Simulation summary

GGA-PBEsol gives EuBi$_3$ (P4/mmm) a formation enthalpy of -0.54 eV/atom.